Crystal & Theory & Largest acousto-optic figure of merit for longitudinal sound [10⁻¹⁵ s³/kg] & Largest Brillouin figure n⁷p²/ρv [10⁻⁹ m² s/kg] & Change of the mean refractive index with pressure [10⁻³ per GPa] & Largest stress-optic coefficient [per TPa] \\
\hline
wurtzite cadmium sulphide & r²SCAN & 6.24 & 20.7 & -2.29 & 27.09 \\